{"formula": "an isolated pair of neutral Si and Te atoms", "case": "lowest electronic state found, head-on collision, by centre-of-mass energy", "xc": "scalar-relativistic CCSD(T)", "remark": "not checked against measurements", "internuclear separation at closest approach for E = 1000 eV [angstrom]": 0.558, "internuclear separation at closest approach for E = 3000 eV [angstrom]": 0.3753}
{"formula": "W at the symmetric tilt GB in hcp Ru with boundary plane (20-21) and tilt axis [1-210]", "case": "substituted for Ru, areal solute concentration 1.39 atoms/nm²", "xc": "r2SCAN + Landauer transport", "remark": "this method missed its lab check on pure metals' clean boundaries; may not be converged", "increase in resistance-area product over the clean boundary [fΩ m²]": 0.057, "resistance-area product [fΩ m²]": 0.524, "⟨R⟩, average electron reflection probability [%]": 44.0, "Landauer conductance per unit cross-sectional area [×10¹⁵ S/m²]": 0.8407}
{"formula": "loss of one H atom from adsorbed CH3CH2OH to the Co(0001) surface, leaving CH3CH2O* and H*", "xc": "rev-vdW-DF2", "remark": "this method missed its lab check", "activation barrier relative to the adsorbed reactant [eV]": 0.73, "transition-state energy referenced to the vapor-phase reactant [eV]": 0.09}
{"formula": "bilayer of α-In2Se3-type In2S3 (fourfold side down) on α-In2Se3-type In2S3 (fourfold side up) sliding from AcBbA BcCaB to AcBbA CaAbC stacking", "case": "stacking order: bottom → top, anions: uppercase", "xc": "DFT (LDA)", "remark": "not checked against measurements; a layer's own planes slip at some shifts, so it may keep its form only by symmetry", "Frenkel-Kontorova shear soliton energy [eV/nm]": 0.717, "formation energy of a tensile domain wall within the FK model [eV/nm]": 1.311, "domain wall (DW) width (tensile type, Frenkel-Kontorova estimate) [nm]": 6.23}
{"formula": "amorphous In-Ga-Zn oxide (In:Ga:Zn = 2:1:2)", "case": "Zn atom (bonded to 4 O and 1 H; to 4 O without the defect; 1.69 Å from the defect) at an O vacancy holding two H (charge 0; as two H on metals; the missing O was bonded to 2 In, 1 Ga and 1 Zn; nearest metals Zn at 1.9 Å, In at 2.2 Å, Ga at 2.3 Å, In at 2.6 Å and Zn at 3.1 Å)", "xc": "DFT (r2SCAN)", "remark": "such values missed their lab check; a learned potential made the glass; includes a lasting rearrangement of the glass", "⁶⁷Zn C_Q [MHz]": 9.8, "η (EFG)": 0.69}
{"formula": "N-adatom 2×2 surface of GaN(0001), covered with H", "case": "reaction InCH3(g) → InCH3* (adsorption of a growth species), slab model with a 1.05 nm² lateral cell", "xc": "HSE06-D3(BJ)//r2SCAN+rVV10", "remark": "not checked against measurements; a bond of the slab itself opens", "ΔE_ads (negative when energetically favorable) [eV]": -2.10}
{"formula": "gaseous NHNH", "xc": "PBE0-D3(BJ)", "μ [D]": 0.00, "highest occupied molecular orbital (HOMO) level [eV]": -7.08, "calculated ΔE_HOMO-LUMO [eV]": 5.53, "E_ZPE [kJ/mol]": 75.3, "S⦵ at 298 K [J/(mol K)]": 218}
{"formula": "reaction ReF5(g) + e⁻ → ReF4⁻(g) + F(g)", "xc": "CCSD(T)//ωB97X-D3(BJ)", "remark": "not checked against measurements; a ground state's spin is unsure", "reaction threshold energy from thermochemistry at 0 K [eV]": 0.84}